First-principles data

- Fe (Im-3m), in tension along [110], other stresses relaxed: DFT (PBEsol) (remark: past the first instability in PBEsol) μ_tot (per 1-atom cell, 15% tensile strain) 2.3 Bohr magnetons, μ_tot (per 1-atom cell, 17.5% tensile strain) 2.35 Bohr magnetons, μ_tot (per 1-atom cell, 20% tensile strain) 2.4 Bohr magnetons, μ_tot (per 1-atom cell, 22.5% tensile strain) 2.43 Bohr magnetons, μ_tot (per 1-atom cell, 25% tensile strain) 2.45 Bohr magnetons, μ_tot (per 1-atom cell, 27.5% tensile strain) 2.47 Bohr magnetons
- Co (No. 194), fully relaxed (10-10)[-12-10] shear deformation: DFT (PBEsol) net magnetisation per cell of 2 atoms at 14% shear deformation 3.22 Bohr magnetons, net magnetisation per cell of 2 atoms at 17.5% shear deformation 3.26 Bohr magnetons